Simulation summary

ZrTi2N3 (Immm), (010) surface, 8.8 Å film by DFT (PBEsol) → work function φ 2.7 eV